Simulation summary

formula & symmetry & case & theory & result \\
\hline
BIn$_{3}$PSb$_{3}$ & R3m & keeping the In$_{3}$BAsSb$_{3}$ lattice & AM05 & near-Fermi-level density of states (DOS, window half-width ≈ 0.2 eV) 0.088 states/eV per atom \\
Al$_{2}$AuNb & P4/mmm & +2% equibiaxial strain in (100), other strain components zero & HSE06 hybrid DFT & near-Fermi-level density of states (DOS, window half-width ≈ 0.2 eV) 0.230 states/eV per atom; ⟨v$_{F}$⟩ 6.422 10⁵ m/s; ΔE vs. the undeformed cell 13.02 meV per atom; average in-plane stress (tensile positive) 6.239 GPa \\
Au$_{3}$Ti$_{2}$ & P4/nmm & - & vdW-DF2 & near-Fermi-level density of states (DOS, window half-width ≈ 0.2 eV) 0.645 states/eV per atom; spin polarization near E$_{F}$ 18.46 %; largest single-site spin moment (m$_{max}$) 0.652 Bohr magnetons \\
LaLuSbTe & R3m & - & optB86b-vdW & near-Fermi-level density of states (DOS, window half-width ≈ 0.2 eV) 0.425 states/eV per atom; ⟨v$_{F}$⟩ 6.082 10⁵ m/s \\
BiCd$_{4}$P$_{2}$Rb & R$\bar{3}$m & - & r²SCAN+rVV10 & near-Fermi-level density of states (DOS, window half-width ≈ 0.2 eV) 0.087 states/eV per atom \\
TiIrGe & P-6m2 & - & OFR2 & near-Fermi-level density of states (DOS, window half-width ≈ 0.2 eV) 0.671 states/eV per atom; ⟨v$_{F}$⟩ 4.217 10⁵ m/s \\
CaCuLa$_{2}$ & P4mm & - & DFT-LDA & near-Fermi-level density of states (DOS, window half-width ≈ 0.2 eV) 1.165 states/eV per atom; ⟨v$_{F}$⟩ 2.667 10⁵ m/s \\
Si$_{2}$Ta$_{2}$Zr & P4/mbm & - & BEEF-vdW & near-Fermi-level density of states (DOS, window half-width ≈ 0.2 eV) 0.247 states/eV per atom \\